Simulation summary

We ran HSE on In_{Cd} (site 1 of 4) in Cd6S5Se (No. 146) (1 in every 12 substituted) and found that its calculated widest gap near the Fermi level is 1.599 eV and its calculated gap between filled and empty levels is 0.000 eV.

We ran HSE on Va_{Ba} (q = 0) in BaSr2S3 (No. 164) (supercell of 24 atoms) and found that its calculated widest gap near the Fermi level is 3.178 eV, its calculated gap between filled and empty levels is 0.000 eV and its largest spin moment on one atom is 0.268 μB.

When Va_{Au} (q = 0) (site 1 of 2) in AuAsS4 (No. 2) (supercell of 36 atoms) is calculated with r²SCAN+rVV10, the calculated widest gap near the Fermi level is 0.570 eV and the calculated gap between filled and empty levels is 0.565 eV.

We ran SCAN+rVV10 on TiSiO4 (P-421m) and found that its calculated widest gap near the Fermi level is 2.098 eV and its calculated gap between filled and empty levels is 2.098 eV.

We ran HSE on Sn_{Se} (q = 0) (next to 6 Pb) in Pb3SnSe2Te2 (No. 160) (supercell of 32 atoms) and found that its calculated widest gap near the Fermi level is 0.246 eV and its calculated gap between filled and empty levels is 0.000 eV.

When Cl substituting for Te in Cu3NbS2Te2 (Cmm2) (1 in 8) is calculated with r²SCAN+D3(BJ), the calculated widest gap near the Fermi level is 0.853 eV and the calculated gap between filled and empty levels is 0.188 eV.

We ran r²SCANh on Rb2LiCrBr6 (No. 164) and found that its calculated widest gap near the Fermi level is 2.856 eV, its calculated gap between filled and empty levels is 2.856 eV and its largest spin moment on one atom is 2.996 μB.

We ran DD-RSH-CAM on PbCd7S8 (Amm2) and found that its calculated widest gap near the Fermi level is 1.760 eV and its calculated gap between filled and empty levels is 1.760 eV.

When a neutral Bi-on-Br antisite in a sheet of BiSeBr (36-atom cell) is calculated with HSE, the calculated widest gap near the Fermi level is 1.126 eV, the calculated gap between filled and empty levels is 1.126 eV and the net spin moment of the cell is 2 μB.

We ran GW (G0W0@r²SCAN) on Va_{Br} (q = 0) (site 2 of 2) in Cs2AsBr5 (No. 107) (supercell of 32 atoms) and found that its calculated widest gap near the Fermi level is 3.292 eV and its calculated gap between filled and empty levels is 3.292 eV.

We ran HSE on RaB2PbO6 (No. 148) and found that its calculated widest gap near the Fermi level is 3.582 eV and its calculated gap between filled and empty levels is 3.582 eV.

We ran HSE on P_{Te} (site 5 of 6) in a sheet of Bi2SbGaTe6 (1 in every 12 substituted) (remark: doubtful: the cells may differ in a second way, such as a distortion that only some of them made, so their differences needn't come from the stated change) and found that its calculated widest gap near the Fermi level is 0.861 eV.

We ran HSE on Va_{As} (q = 0) (site 5 of 7) in InGa5AlAs7 (No. 160) (supercell of 42 atoms) (remark: doubtful) and found that its calculated widest gap near the Fermi level is 0.595 eV and its net spin moment of the cell is 1 μB.

We ran HSE on NaTlO (No. 59) and found that its calculated widest gap near the Fermi level is 1.301 eV and its calculated gap between filled and empty levels is 1.301 eV.

When Li substituting for Sn in 2H-SnS2 (P-3m1) (16.7% Li) is calculated with HISS, the calculated widest gap near the Fermi level is 0.657 eV, the net spin moment of the cell is 3 μB and the largest spin moment on one atom is 0.405 μB. When undoped SnS2 (P-3m1) is measured, the band gap is 2.28 eV (single crystal, 300 K, indirect, XPS and IPES).

When Br_{Se} in Cs2NbSeCl5 (No. 107) (1 in every 4 substituted) is calculated with r²SCAN+D3(BJ)-ATM, the calculated widest gap near the Fermi level is 1.708 eV and the calculated gap between filled and empty levels is 0.000 eV.